formula & symmetry & system & method & remark & effective mass of electrons [m_e] \\
\hline
In$_4$SSe$_3$ & P3m1, No. 156 & - & vdW-DF-C09 & - & 0.07 \\
O$_2$PbSn & P4mm, No. 99 & [110] axis strained uniaxially by +1% & rev-vdW-DF2 & - & 0.29 \\
C$_5$Si$_4$Sn & P3m1, No. 156 & - & GFN1-xTB (tight binding) & - & 0.59 \\
O$_8$Ti$_3$Zr & P2/m, No. 10 & (100) in-plane biaxial strain of +1.5% & DFT (PBEsol) & doubtful & 0.93 \\
Cd$_4$HgS$_5$ & Imm2, No. 44 & (001) in-plane biaxial strain of +3% & DFT (PBEsol) & - & 0.08 \\
cubic CsGeI3 & Pm-3m & - & TASK & - & 0.10 \\
Ge$_9$Si & Imm2, No. 44 & - & DFT (LDA) & doubtful: the gap is so narrow that the bands may be inverted & 0.11 \\
SnSi4Ge5 & Cm & - & DFT (PBEsol) & doubtful: the gap is so narrow that the bands may be inverted & 0.23 \\
Th2CeO6 & Immm & +1.6% uniaxial strain along [001], other dimensions held & r2SCAN+D4 & doubtful & 6.86 \\
TiSiO$_4$ (titanium orthosilicate) & Imm2, No. 44 & - & TPSS & doubtful & 5.78 \\
AlGa$_2$N$_4$Y & I$\bar{4}$, No. 82 & - & mBJ & - & 0.32 \\
GaIn$_3$S$_4$ & P3m1, No. 156 & - & PBE+D3(BJ) & - & 0.15 \\
Cl$_6$CsGe$_2$Rb & Pm, No. 6 & [100] axis strained uniaxially by +0.8% & DFT (PBEsol) & - & 1.21 \\
AlVO$_4$ (aluminium orthovanadate) & I$\bar{4}$m2, No. 119 & (100) in-plane biaxial strain of +0.5% & DFT (PBE) & doubtful & 0.44 \\
HfPtS$_4$ & P2/m, No. 10 & - & PBE+D3(BJ) & - & 0.43 \\
Ba2BiTaO6 & R-3 & +2% biaxial strain in the (0001) plane, other dimensions held & DFT (LDA) & - & 0.48 \\
RbOH (rubidium hydroxide) & P2$_1$/m, No. 11 & - & DFT (LDA) & - & 0.39 \\
Pb2ZrTiO6 & I4/m & - & DFT (r2SCAN) & doubtful & 0.84 \\
InN$_2$Sc & Pmm2, No. 25 & (001) in-plane biaxial strain of -1.5% & DFT (PBEsol) & - & 0.41 \\
anosovite-type tritantalum pentanitride & - & (001) in-plane biaxial strain of -3% & DFT (PBEsol) & - & 0.33 \\
Mg$_2$S$_3$SeZn$_2$ & Amm2, No. 38 & (100) in-plane biaxial strain of -1% & PW91 & - & 0.20 \\
Hf$_2$S$_8$TiZr & P2/m, No. 10 & - & DFT (PBE) & doubtful & 0.62 \\
Cl$_3$CsIRb$_3$ & Pm$\bar{3}$m, No. 221 & +2% [110] uniaxial strain, lateral dimensions fixed & DFT (PBE) & - & 0.42 \\
CaO$_6$Sn$_2$Sr & P4/mmm, No. 123 & - & DFT (LDA) & - & 0.16 \\
AlScTe$_3$ & P3m1, No. 156 & - & DFT (LDA) & doubtful: the gap is so narrow that the bands may be inverted & 0.48 \\
Li2ZnO2 & P21/c & - & mBJ & - & 0.60 \\
Ge$_3$N$_8$Si$_3$ & P$\bar{6}$, No. 174 & - & PBE+D3(BJ) & - & 0.41 \\
GeSi$_9$ & I$\bar{4}$m2, No. 119 & - & DFT (PBEsol) & - & 0.26 \\
CdO$_2$Sn & P4mm, No. 99 & - & DFT (LDA) & - & 0.35 \\
Ga$_2$MgS$_2$Se$_2$ & C2, No. 5 & (001) in-plane biaxial strain of +1.5% & DFT (PBE) & - & 0.21 \\
ZrO$_2$ (zirconium(IV) oxide) & P4$_2$/nmc, No. 137 & (110) in-plane biaxial strain of -3.6% & BLYP & - & 0.76 \\
AlInN$_3$Sc & P3m1, No. 156 & P3m1-ordered, unlike-pair fraction 25% & DFT (PBEsol) & - & 0.59 \\